| Compound | Space group | System | Method | Remark | Result |
|---|---|---|---|---|---|
| GaSc5N6 | C2/m, monoclinic | - | PBEsol | - | density 4.812 g/cm³; mean distance to the nearest neighbour 2.196 Å; lattice constant a 16.19 Å; lattice constant b 3.133 Å; lattice constant c 5.445 Å; β of the conventional cell 108.9 ° |
| Ga3AlSb3As | Cm, monoclinic | - | MACE-MPA-0 (machine-learned potential) | - | formation energy -0.20 eV per atom |
| zirconium oxide sulfide | P213, cubic | +2.25% biaxial strain in the (001) plane, other dimensions held | PBEsol | - | hole mass (harmonic mean over directions) 0.649 m_e; mean in-plane stress, positive in tension 6.533 GPa |
| GaInS2 | - | atomically thin sheet, +2% biaxial strain in its plane | r²SCAN | doubtful | hole mass (harmonic mean over directions) 2.776 m_e |
| Cd3MnAs2I2 | P3m1 | -1% uniaxial strain along [1-100] | PBE | doubtful | density of states within about 0.2 eV of the Fermi level 0.082 states/eV per atom; spin polarisation near the Fermi level -39.56 % |
| SnZn2SiO6 | R3, rhombohedral | +3% biaxial strain in the (11-20) plane | PBEsol | - | electron effective mass 0.23 electron masses |
| Mn2STe | P-6m2, hexagonal | - | PBE | - | largest spin moment on one atom 3.927 μB |
| InAl3P4 | Amm2, orthorhombic | +1.5% uniaxial strain along [100] | HSE06@PBE | - | theoretical band gap 2.23 eV |